compound & symmetry & case & method & remark & result \\
\hline
MgHgI$_2$ & - & (11-20) film, ≈8-Å-thick layer, indices in the ordered crystal's lattice basis & rVV10 & - & ionization potential 5.26 eV \\
Co$_9$Se$_8$ & I4/mmm, No. 139 & neutral point defect $\mathrm{Va_{Se}}$ (5-fold site), 34-atom supercell, Co-rich conditions & r2SCAN & doubtful: it includes the strain energy of another functional's geometry & defect formation energy 2.85 eV \\